Calculations on a Nb atom occupying a Ta lattice site (next to 13 Ta and 1 Te) in a sheet of Ta5Te2 (1 of 20 replaced) with DFT (PBEsol) yield a ΔE_sub of -0.02 eV. Calculations on a Li atom occupying a Mg lattice site in MgZn3Si2O8 (Imm2) (1 of 4 replaced) with DFT (PBEsol) yield a ΔE_sub of 2.45 eV.